Calculated properties

At the r2SCAN+U level, Na2Mn3O7 in P-1 shows an elastic constant (C44) of 65.6 GPa, an elastic constant (C55) of 33.2 GPa, an elastic constant (C66) of 67.9 GPa, an elastic constant (C14) of -7.0 GPa, an elastic constant (C15) of 12.2 GPa and an elastic constant (C16) of 10.6 GPa.

At the r2SCAN+rVV10 level, Ba2PtS3 in Immm shows a volume of 26.7 Å³ per atom.